DFT results

Crystal; Space group; System; Theory; Remark; Result
SrPd2Sb; Pnma; (100) surface, 7.8 Å film; r2SCAN meta-GGA; -; electronic density of states near the Fermi level (within about 0.2 eV) 0.658 states/eV per atom
AgPd₆Mn₂(001) surface; No. 12; 7.8 Å slab; r2SCAN meta-GGA; not the ground state; "electronic density of states near the Fermi level (within about 0.2 eV) 0.577 states/eV per atom; degree of spin polarisation around E_F -26.11 %; max. atomic spin moment m_s 4.337 μB"